First-principles data

Q: What does r2SCAN+rVV10 give for Y4Sb3Te in Pm-3m?
A: The D(E_F) with spin-orbit interaction is 0.24 per eV per atom.

Q: What does r2SCAN meta-GGA give for Ca₂YPt₉ in R3̄m?
A: The D(E_F) with spin-orbit interaction is 0.57 per eV per atom and the cohesive energy including spin-orbit coupling is 5.40 eV atom⁻¹.

Q: What does r2SCAN meta-GGA give for PaPdP₂ in I4/mmm?
A: The D(E_F) with spin-orbit interaction is 0.32 per eV per atom.

Task: estimate the r2SCAN meta-GGA result for HfV₂Ni₉ in P4/mmm.
Answer: D(E_F) with spin-orbit interaction 0.78 per eV per atom and cohesive energy including spin-orbit coupling 4.94 eV atom⁻¹

Q: What does r2SCAN meta-GGA give for La6AuIn2 in P-62m?
A: The D(E_F) with spin-orbit interaction is 1.03 per eV per atom.

Task: estimate the r2SCAN meta-GGA result for FeRu₄Ir₇ in P1̄.
Answer: D(E_F) with spin-orbit interaction 0.94 per eV per atom and cohesive energy including spin-orbit coupling 6.19 eV atom⁻¹

Q: What does r2SCAN meta-GGA give for MnFeSb in F-43m?
A: The D(E_F) with spin-orbit interaction is 0.42 per eV per atom.

Q: What does r2SCAN meta-GGA give for MgTiIrIn in P4mm?
A: The D(E_F) with spin-orbit interaction is 0.15 per eV per atom.